DFT results

* CaLaS2 (space group P4/mmm), (110) surface, 17.2 Å film: HSE06 work function Φ 1.86 eV
* (001)-oriented Ca3N2 surface (space group C2/m), 15.1 Å film: r²SCAN work function Φ 2.50 eV